Simulation summary

With GGA-PBE, we obtain for ZrVSi (P4/nmm) a lattice constant a of 3.690 Å and a lattice constant c of 7.236 Å. As measured, it has a = 3.695, c = 7.212 Å (PbFCl type).

Calculations on copper substituting for nickel in K2NiF4 (I4/mmm, no. 139) (site fraction 1/4) with r²SCAN yield a net spin moment of the cell of 1 μB and a largest spin moment on one atom of 1.723 μB.

Calculations on the (10-10) facet of hcp Hf (P6_3/mmc, no. 194) (slab thickness = 21.9 Å) with r²SCAN yield a density of states within about 0.2 eV of the Fermi level of 0.940 states/eV per atom.

With GGA-PBE, we obtain for the (110) facet of CoNi2Al3 (P4/mmm, no. 123) (slab thickness = 8.0 Å) a calculated band gap of 0.00 eV.

Calculations on the (110) surface of B2 AlRu (Pm-3m) (6.3 Å film) with GGA-PBE (remark: doubtful: it includes the strain energy of another functional's geometry) yield a surface energy of 2.18 J/m2.

With DFT-LDA, we obtain for cadmium substituting for indium (site 2 of 3) in ordered In0.75Ga0.25Te (P3m1, no. 156) (8.33% Cd substitution) a calculated widest gap near the Fermi level of 0.322 eV and a calculated gap between filled and empty levels of 0.000 eV.

With vdW-DF-C09, we obtain for the (100) surface of IrNiSi2 (Pmn21) (7.0 Å film) (remark: doubtful: it includes the strain energy of another functional's geometry) a surface energy of 2.57 J/m2.

With PET-OMat-S (machine-learned potential), we obtain for Sc2InN3 (P2_1/m, no. 11) a formation energy of -1.20 eV/atom.

With PET-OMAD-S (machine-learned potential), we obtain for Ta substituting for W (site 2 of 3) in WMoSi4 (P2) (1 in 6) a substitution energy of -0.41 eV.

With DFT-LDA, we obtain for the (111) surface of vacancy-ordered double perovskite Rb2PdCl6 (Fm-3m) (22.8 Å film) an electron affinity of 5.68 eV.

Calculations on a (010) film of Cd2SnO4 (about 10 Å thick, with zinc in place of the outermost cadmium) with GGA-PBEsol yield an ionization potential of 6.77 eV.

Calculations on tin substituting for niobium in Nb2O5 (Pbam, no. 55) (site fraction 1/8) with TPSS yield a net spin moment of the cell of 1 μB and a largest spin moment on one atom of 0.527 μB.

With MACE-MPA-0 (machine-learned potential), we obtain for La2YAlO6 (R-3, no. 148) a bulk modulus of 147 GPa.

With r²SCAN, we obtain for a neutral Pt-on-Co antisite (next to 8 Al, 1 Co and 1 Rh) in RhPtCo3Al10 (Pm) (30-atom cell, from the pure elements) (remark: doubtful: it includes the strain energy of another functional's geometry) a formation energy of -0.92 eV.

Calculations on ordered Zr0.75Ti0.25CoSb (P-43m, no. 215) with LAK (remark: doubtful: it includes the strain energy of another functional's geometry) yield a formation energy of -0.55 eV/atom.

Calculations on a sheet of WSTe with PET-OMAD-S (machine-learned potential) yield a mean in-plane Young's modulus of the sheet of 116.9 N/m.

With PET-OMAD-S (machine-learned potential), we obtain for the (110) facet of bcc Mo (slab thickness = 15.7 Å) a surface energy of 2.99 J/m2. In the lab, Mo (Im-3m) shows a mean surface energy of 1.96 J/m² (at melting point).

Calculations on the (110) facet of ordered Cs0.25K0.75 (P4/mmm, no. 123) (slab thickness = 15.1 Å) with PBE+D3(BJ) (remark: doubtful) yield a density of states within about 0.2 eV of the Fermi level of 0.873 states/eV per atom.

With GGA-PBEsol, we obtain for VO2(R) a magnetic moment of 0.33 μB/atom.

Calculations on In2GaAs3 (I-4m2, no. 119) with GGA-PBEsol yield a lattice constant a of 4.205 Å and a lattice constant c of 17.88 Å.

With optB88-vdW, we obtain for a sheet of MoSeTe (P3m1, no. 156) (1 layer thick) (remark: doubtful) an electron affinity of 4.37 eV.

With rev-vdW-DF2, we obtain for the (010) facet of W3Ge2Si4 (Fmm2, no. 42) (slab thickness = 13.9 Å) a calculated band gap of 0.00 eV.

With GGA-PBE, we obtain for the (0001) facet of trigonal Te (slab thickness = 6.0 Å) a surface energy of 0.19 J/m2.

Calculations on a neutral iron antisite on the nickel site in FeNiB2 (C2/m, no. 12) (supercell size: 24 atoms) with GGA-PBEsol yield a density of states within about 0.4 eV of the Fermi level of 0.524 states/eV per atom, a spin polarisation near the Fermi level of -14.92 %, a net spin moment of the cell of 3.125 μB and a largest spin moment on one atom of 0.764 μB.

Calculations on the (100) facet of NbW2Si6 (C2/m, no. 12) (slab thickness = 8.0 Å) with GGA-PBE yield a mean distance to the nearest neighbour of 2.562 Å, a distance between the film's outermost nuclei of 6.456 Å and a shortest distance between two atoms of 2.521 Å.

Calculations on Ti3Co3Ge2Si (P3, no. 143) with PW91 yield a density of states within about 0.4 eV of the Fermi level of 0.748 states/eV per atom.

With PBE+D3, we obtain for the (110) facet of AlN (F-43m, no. 216) (slab thickness = 6.2 Å) an ionization potential of 5.68 eV. In experiments on AlN (P63mc), the ionisation energy is 9.5 eV (air-exposed epitaxial film, unchanged after sputter and anneal, synchrotron ARUPS).

With r2SCAN+SOC, we obtain for Ni3Sn3Bi (Cm) a density of states within about 0.4 eV of the Fermi level of 0.433 states/eV per atom.

With GGA-PBE, we obtain for the (11-20) facet of Ta2CAl (R-3m, no. 166) (slab thickness = 7.7 Å) a density of states within about 0.2 eV of the Fermi level of 0.584 states/eV per atom.

With DFT-LDA, we obtain for the (110) facet of L10-ordered MnGa (slab thickness = 11.3 Å) a mean distance to the nearest neighbour of 2.534 Å, a distance between the film's outermost nuclei of 9.626 Å and a shortest distance between two atoms of 2.490 Å.

Calculations on antimony substituting for manganese in MnS (R-3m, no. 166) (site fraction 1/14) with GGA-PBE yield a net spin moment of the cell of 4.025 μB and a largest spin moment on one atom of 4.155 μB.

Calculations on Fe2CoAu (Pmmm) with MACE-MPA-0 (machine-learned potential) (remark: doubtful: it relaxed to a cell whose proportions differ from the given one's by over 8%) yield a bulk modulus of 156 GPa.